DFT results

clean (1̄11)-oriented monoclinic HfO₂ surface, surface Hf atom (bonded to 6 O, and to F of the adsorbate; 1.2 Å below the adsorbate-free surface's top heavy atom) beside intact adsorbed SF6, adsorption density 0.76 nm⁻² by PBEsol ΔSCF on r²SCAN+rVV10 geometries (remark: its lab check passed, but had no case like this; its calibration, in a metal, may not carry over; less sure for a transition metal in a compound) -> Hf 4f7/2 core-electron binding energy (CEBE) from the adsorbate-free substrate's vacuum level on a scale anchored to one measured line 21.52 eV